[DFT (LDA)] zinc-blende-type AlN alloyed with Be and Hf at cation fractions of 16.7% and 16.7%, respectively, fully relaxed Al₃₂Be₈Hf₈N₄₈ supercell, one special quasi-random structure (remark: not checked against measurements; sensitive to the k-mesh or electronic state): ΔE vs. wurtzite (B4) = 58.4 meV per formula unit
[HSE06 on r²SCAN+rVV10 geometries] rs-AlN with 25 cation% Zn and 25 cation% Ti, fully relaxed Al₂₄Zn₁₂Ti₁₂N₄₈ supercell, one special quasi-random structure (remark: the same calculation in r2SCAN+rVV10 missed its lab check): ΔE vs. wurtzite (B4) = 232.6 meV per formula unit
[DFT (LDA)] GaN:Zn (layered hexagonal, planarity enforced, Zn = 18.8% of cations, compensating V_N = 6.25% of N sites), fully relaxed Ga₃₉Zn₉N₄₅ supercell, one special quasi-random structure (remark: not checked against measurements): ΔE vs. wurtzite (B4) = 351.8 meV per formula unit
[r²SCAN+rVV10] rs-GaN with 16.7 cation% Zn and 8.33 cation% Nb, fully relaxed Ga₃₆Zn₈Nb₄N₄₈ supercell, one special quasi-random structure (remark: this method missed its lab check): ΔE vs. wurtzite (B4) = 685.5 meV per formula unit
[DFT (LDA)] rs-AlN with 25 cation% Zn and 25 cation% Hf, fully relaxed Al₂₄Zn₁₂Hf₁₂N₄₈ supercell, one special quasi-random structure (remark: the same calculation in r2SCAN+rVV10 missed its lab check): ΔE vs. wurtzite (B4) = 125.8 meV per formula unit
[DFT (r2SCAN)] zinc-blende-type AlN alloyed with Ca and Si at cation fractions of 8.33% and 8.33%, respectively, fully relaxed Al₄₀Ca₄Si₄N₄₈ supercell, one special quasi-random structure (remark: not checked against measurements): ΔE vs. wurtzite (B4) = 28.7 meV per formula unit
[r²SCAN+rVV10] zinc blende GaN with Er on 16.7% of the cation sites, stress-free, one quasi-random Ga40Er8N48 cell (remark: not checked against measurements): ΔE vs. wurtzite (B4) = 44.3 meV per formula unit
[DFT (LDA)] (Mg, Si) co-doped layered hexagonal AlN with 16.7% Mg and 16.7% Si on the cation sites, layers held flat, fully relaxed Al₃₂Mg₈Si₈N₄₈ supercell, one special quasi-random structure (remark: not checked against measurements): ΔE vs. wurtzite (B4) = 198.6 meV per formula unit
[DFT (PBEsol)] zinc-blende-type GaN alloyed with Mg and Ti at cation fractions of 8.33% and 8.33%, respectively, fully relaxed Ga₄₀Mg₄Ti₄N₄₈ supercell, one special quasi-random structure (remark: not checked against measurements): ΔE vs. wurtzite (B4) = 5.8 meV per formula unit
[DFT (r2SCAN)] nonpolar layered hexagonal AlN with its layers held flat and magnesium substituting for 2.08% of the cations and oxygen for 2.08% of the anions, fully relaxed Al₄₇MgN₄₇O supercell, one special quasi-random structure (remark: not checked against measurements): ΔE vs. wurtzite (B4) = 216.0 meV per formula unit
[DFT (LDA)] sphalerite-structure GaN:Lu (4.17 at.% of cations), fully relaxed Ga₄₆Lu₂N₄₈ supercell, one special quasi-random structure (remark: not checked against measurements): ΔE vs. wurtzite (B4) = 15.4 meV per formula unit
[DFT (PBEsol)] Lu-doped rocksalt AlN with 8.33% of the cation sites substituted, fully relaxed Al₄₄Lu₄N₄₈ supercell, one special quasi-random structure (remark: the same calculation in r2SCAN+rVV10 missed its lab check): ΔE vs. wurtzite (B4) = 213.6 meV per formula unit